Calculated properties

[PBEsol + defect scattering theory] nickel monosilicide (NiSi) [Pnma], Mn substitutional on Si (Mn_Si) (remark: not checked against measurements): orientationally averaged specific residual resistivity (dilute limit) = 9.86 μΩ cm per at.%
[r2SCAN] reduced-density amorphous InGaZnO4 (ρ = 5.53 g cm⁻³), O atom (bonded to 2 In and 1 Zn; 2.24 Å from the defect) at interstitial H (charge -1; as a hydroxyl; nearest metals In at 2.5 Å, In at 2.7 Å, Zn at 2.7 Å, In at 2.7 Å and In at 2.9 Å) (remark: not checked against measurements; a learned potential made the glass; metals trap two of the electrons, and in HSE06 such forms are almost never as stable as charge +1; includes a lasting rearrangement of the glass; without the cell's charged background, about 0.2 eV higher per unit of positive charge; with the core hole its sign may differ): initial-state O 1s core-level binding energy shift relative to the O average in the defect-free film = -0.67 eV, ΔEB(O 1s, initial state) with respect to the same site in the defect-free cell = -0.50 eV
[HSE06] quartz (silicon(IV) oxide) [P3221], C substitutional on O (C_O), global-minimum configuration found for each charge state (remark: the supercell may bias an open shell's anisotropy; not checked against measurements): algebraically smallest eigenvalue of Pij, the elastic dipole tensor, in the -1 charge state with EF at the valence-band edge (positive if the crystal expands) = -1.3 eV, P2 (principal elastic dipole components ordered P1 ≤ P2 ≤ P3, positive = expansive), q = -1, EF = E_VBM = 1.4 eV, largest principal elastic dipole component, q = -1, Fermi level referenced to and set at the VBM (positive sign for lattice dilation) = 5.5 eV
[r2SCAN] tungsten silicide (WSi2) [I4/mmm], C11b phase, under uniaxial compressive stress along [100] (remark: past the first instability in r2SCAN): Si–Si bond length (most elongated bond, 12% compressive strain) = 2.663 Å, Si–Si bond length (most elongated bond, 14% compressive strain) = 2.681 Å, Si–Si bond length (most elongated bond, 14.5% compressive strain) = 2.686 Å
[r²SCAN-D4//ωB97X-D3(BJ)] the gas-phase dissociative ionization e⁻ + Ir(NH3) → Ir + NH3⁺ + 2 e⁻ (remark: not checked against measurements): Eth (thermochemical, 0 K) = 10.96 eV
[PBEsol] centrosymmetric orthorhombic (Pbcn) HfO2 with Ga dopants on 12.5% and Ta dopants on 12.5% of the metal sites, stress-free, Hf24Ga4Ta4O64 SQS supercell, one configuration (remark: not checked against measurements): energy above the polar orthorhombic phase (Pca2_1) = 3.4 meV per formula unit
[rev-vdW-DF2] CCC on Al-terminated Al3Ti(110): shortest C–Al bond length between adsorbate and surface = 1.97 Å, shortest C–Ti bond length between adsorbate and surface = 2.29 Å, d(C–C) in the adsorbate = 1.31 Å
[PBEsol on HSE06 geometries] α-aluminum(III) oxide, Fe substitutional on Al (Fe_Al), charge +2, spin 3/2, about C3 symmetry, nucleus: Al with 6 O at 1.82 to 2.03 Å, 2.68 Å from the atom with the most spin: aluminum-27 nuclear quadrupole coupling eQV_zz/h = 5.91 MHz, ∫(ρ↑ − ρ↓) dV over the atom's Voronoi cell = 0.004 electrons
[r²SCAN-D4//ωB97X-D3(BJ)] gaseous FeCl2(CO)2⁻, quartet, anion of: dicarbonyldichloroiron: electronic energy difference E(doublet) − E(quartet) = 0.04 eV
[PBEsol ΔSCF on r²SCAN+rVV10 geometries] (001)-oriented monoclinic HfO2 after surface hydroxylation (7.6 × 10¹⁴ OH/cm² in bridging sites), surface Hf atom (bonded to 6 O, and to N of the adsorbate; 0.9 Å below the adsorbate-free surface's top heavy atom) beside the adsorbed product of the step O-H* + Hf(NMe2)4 → O-Hf(NMe2)3* + HNMe2, coverage = 0.95/nm2 (remark: its lab check passed, but had no case like this; its calibration, in a metal, may not carry over; the product may have lower forms; less sure for a transition metal in a compound): BE(Hf 4f7/2) relative to E_vac of the surface prior to adsorption (single-line experimental calibration) = 20.95 eV
[ωB97M-V/SMD//B3LYP-D4 with no outer waters] aqueous conversion of [SiO(H2SiO4)(OH)2]²⁻ (tetrahedral, singlet, ligand bound by 1 O, protonated at O ×2) to [Si(H2SiO4)(OH)4]²⁻ (trigonal bipyramidal, singlet, ligand bound by 1 O, protonated at O ×2), balanced by liquid water; ligand, in any protonation state: silicate (remark: not checked against measurements): standard ΔG at 25 °C = 22.5 kJ mol⁻¹
[B2GP-PLYP-D3(BJ)//ωB97X-D3(BJ)] gaseous HtBu-amd, name: N,N'-di-tert-butylacetamidine: vertical ionization potential = 7.91 eV, adiabatic ionization energy (AIE) = 7.36 eV
[TASK] stack of pseudomorphic GaP on Si(001), interface #1 (remark: not checked against measurements): conduction band offset (CBM of GaP less that of Si) = 0.46 eV
[r²SCAN+rVV10//rev-vdW-DF2] Mo(NH)F5* + H* → Mo(NH)F4* + HF* on the Mo/N-terminated β-Mo2N(001) surface (remark: this method puts whole depositions too far uphill; may include the slab's own magnetism): energy change of the surface reaction, each species adsorbed on its own = -0.64 eV
[rev-vdW-DF2] NO* dissociation to N* and O* on the Al/Rh-terminated RhAl(110) surface (remark: not checked against measurements): energy change of the surface reaction, each species adsorbed on its own = -2.16 eV
[r2SCAN] F_O defect in a-In-Ga-Zn-O with a cation ratio of In:Ga:Zn = 3:2:1, charge +1, as a fluoride ion, with F bonded to In at 2.11 Å, Zn at 2.16 Å, In at 2.39 Å (remark: a learned potential made the glass): highest harmonic frequency from a partial Hessian of the defect atoms only = 404 cm⁻¹, net charge on that F (Bader partitioning) = -0.79 e
[PBEsol on r²SCAN+rVV10 geometries] rutile-phase TiO2 doped substitutionally with 2 In in place of Ti and interstitially with 2 Li per 8 formula units, energetically most favorable arrangement found, stress-free (C2), referred to the ideal rutile cell with a ≤ b (remark: not checked against measurements): a-axis Born effective charge averaged over the O atoms = -2.54 e, mean oxygen dynamical effective charge along the b axis = -2.64 e, avg. O Born effective charge (BEC, cc component) = -3.03 e, a-axis Born effective charge averaged over the Li atoms = 1.11 e, mean lithium dynamical effective charge along the b axis = 1.12 e, avg. Li Born effective charge (BEC, cc component) = 0.87 e
[transition-state theory on r²SCAN+rVV10] a-SiOₓ (x = 1.75, Si40O70 model), reaction Si-Si + HF → Si-F + H-Si of one molecule with one Si-Si bond, attack on Si bonded to 3 O and 1 Si at one representative 2.32 Å bond, displacing Si bonded to 3 O and 1 Si at 104°, 114° and 115° to the breaking bond (remark: not checked against measurements; the glass is a bond-switching model; other bonds change too; no tunnelling or back reaction): log₁₀(k0/s⁻¹) at 25 °C, with the zero-point term absorbed into the prefactor k0 = 13.6, log₁₀ k (k in s⁻¹, from the reactant complex, 400 °C) = -0.5, log10 of the reaction rate per bond in s⁻¹ at 400 °C, in equilibrium with the gas at 1 bar = -3.3, log₁₀(k0/s⁻¹) at 400 °C, with the zero-point term absorbed into the prefactor k0 = 12.7, log₁₀ k (k in s⁻¹, from the reactant complex, 900 °C) = 4.8, log10 of the reaction rate per bond in s⁻¹ at 900 °C, in equilibrium with the gas at 1 bar = 0.6
[ωB97M-V//ωB97X-D3(BJ)] reaction MoO2H2(g) → MoO2H(g) + H(g) (remark: not checked against measurements): BDE at 0 K = 2.98 eV
[PBEsol ΔSCF on r²SCAN+rVV10 geometries] adsorbate-free (111) surface of CoSi2 with Si/Co/Si as its top three atomic layers, surface Si atom (bonded to 3 Co and 2 Si, and to N and Sn of the adsorbate; 0.1 Å above the adsorbate-free surface's top heavy atom) beside intact adsorbed Sn(NMe2)4, coverage = 0.91/nm2 (remark: its lab check passed, but had no case like this; partly dissociated, with a bond stretched by over 18%; at best metastable, as a reacted form is lower): Si 2p3/2 BE (vs. EF, one-point calibration to experiment) = 99.68 eV, XPS chemical shift of Si 2p3/2 from the substrate component = 0.10 eV
[r²SCAN+rVV10] bare W(110) slab, reaction Ru(tmm)(CO)3 → C7H5O3Ru* + H* (by C-H scission; Ru(tmm)(CO)3 = tricarbonyl(trimethylenemethane)ruthenium) at a full inhibitor layer of butanal (bound by butanal → C4H7O* + ½ H2; 4.0 per nm²), lateral cell area: 1.48 nm² (remark: not checked against measurements; the inhibitors move aside, over an unknown barrier): ΔE, separated reactants → adsorbed products = 1.03 eV
[HSE06 ΔSCF on r²SCAN geometries] amorphous ternary oxide containing indium and gallium in a mole ratio of 1 to 1, Ga atom (neighbours O at 1.81, 1.82 and 1.88 Å; H at 1.66 Å; nearest metal Ga at 3.01 Å; 1.66 Å from the defect) at an O vacancy holding two H (charge +2; as one H on metal and a hydroxyl; the missing O was bonded to 2 In and 1 Ga; nearest metals Ga at 1.9 Å, In at 2.3 Å, In at 2.3 Å, Ga at 3.6 Å and In at 3.7 Å) (remark: not checked against measurements; a learned potential made the glass; without the cell's charged background, about 0.2 eV higher per unit of positive charge): gallium 2p core-level binding energy minus its mean value in the film without defects = 0.23 eV
[r2SCAN] interstitial F at the coincidence interface of Si-terminated CoSi2(111) with N-terminated wurtzite AlN(000-1), ground-state interstitial site, one solute per 1.10 nm² of interface, 9:13 surface-cell match, rotation angle 13.9°, AlN under 0.7% and 0.7% in-plane strain (remark: not checked against measurements; an idealized interface, with no sites tried inside the AlN): segregation energy referenced to an interstitial site in bulk CoSi2 (negative values favor segregation) = -3.07 eV
[RPBE] NiSi2 [Fm-3m], P on Ni's site (remark: not checked against measurements): principal value of the isotropic elastic dipole tensor, P (positive = expansive) = 7.9 eV
[r²SCAN + a Boltzmann size-effect model] gamma titanium monoaluminide, J ∥ [1-10] on (111), single crystal, Fuchs-Sondheimer-type diffuse surfaces with p = 0 (remark: not checked against measurements; its bulk resistivity comes from a calculation that missed its lab check): ρ(295 K) of a square wire, w = h = 5 nm = 28.9 uOhm cm, ρ(295 K) of a square wire, w = h = 10 nm = 21.4 uOhm cm, ρ(295 K) of a square wire, w = h = 20 nm = 17.6 uOhm cm
[r2SCAN] amorphous ternary oxide containing indium and zinc in a mole ratio of 2 to 1, O atom (bonded to 3 In and 1 Zn; 2.87 Å from the defect) at interstitial H (charge -1; as a hydroxyl; nearest metals In at 2.5 Å, Zn at 2.6 Å, In at 2.7 Å, In at 2.9 Å and In at 2.9 Å) (remark: such values missed their lab check; a learned potential made the glass; it may ionize in a larger cell; metals trap two of the electrons, and in HSE06 such forms are almost never as stable as charge +1; includes a lasting rearrangement of the glass; the sign means little, as η is near 1): ¹⁷O C_Q = 1.98 MHz, EFG asymmetry parameter η = 0.99
[PBE0-D3(BJ)//ωB97X-D3(BJ)] the gas-phase dissociative ionization e⁻ + Mo(NtBu)2(NH2)2 → Mo(NtBu)(NH2)2 + NtBu⁺ (rearranged) + 2 e⁻ (remark: not checked against measurements; a ground state's spin is unsure): Eth (thermochemical, 0 K) = 10.85 eV
[ωB97X-D3(BJ)] gaseous GaH2⁻, singlet, anion of: gallium dihydride: vibrational wavenumber in the harmonic approximation (mode 1 out of 3, lowest first) = 795 cm⁻¹, vibrational wavenumber in the harmonic approximation (mode 2 out of 3, lowest first) = 1401 cm⁻¹, vibrational wavenumber in the harmonic approximation (mode 3 out of 3, lowest first) = 1412 cm⁻¹
[LC-ωPBE-D3(BJ)/SMD//B3LYP-D4] Si–Si oxidation in Si(OH)2F–SiH3 (Si cluster model) by CH3COOOH(aq), 3 more waters included explicitly, 1 mol dm⁻³ etchant, oxidation proceeds stepwise (remark: this method missed its lab check): G(reactant complex) − G(separated reactants) at 25 °C = 16.6 kJ mol⁻¹, free energy of activation from the separated reactants to the first transition state at 25 °C (Si–O bond formation with 2 hydrogen transfers) = 49.7 kJ mol⁻¹, ΔG(INT) vs. separated reactants (adduct, 25 °C) = 52.9 kJ mol⁻¹, ΔG(25 °C) for separated reactants → TS2 (Si–Si and O–O cleavage with Si–O formation and H transfer) = 83.1 kJ mol⁻¹, relative Gibbs energy of the post-reaction complex (25 °C, separated reactants as zero) = -529.6 kJ mol⁻¹
[HSE06 on r²SCAN+rVV10 geometries] Pca2_1 ZrO2:(Y,Ce) with 6.25% Y and 3.12% Ce on the cation sublattice and 1.56% charge-compensating V_O on the O sublattice, 0 GPa, one Zr29Y2CeO63 quasirandom supercell, spatially uniform +P to −P switching, tetragonal pathway (remark: not checked against measurements): transition-state energy for polarization switching, relative to the initial polar state = 30.0 meV per formula unit
[optB88-vdW//rev-vdW-DF2] *Ta(CH3O)3(NH3) → *Ta(CH3OH)(CH3O)2(NH2) on ε-TaN(10-11) (N-terminated) (remark: the same calculation in rev-vdW-DF2 missed its lab check; the barrier may be too low, as DFT didn't follow the whole path): activation barrier relative to the adsorbed reactant = 1.31 eV
[r²SCAN-D4//ωB97X-D3(BJ)] gaseous MoBr3Cl (remark: the singlet is spin-contaminated, so the true gap may be twice this): S–T gap (E_singlet − E_triplet) = 41.7 kJ mol⁻¹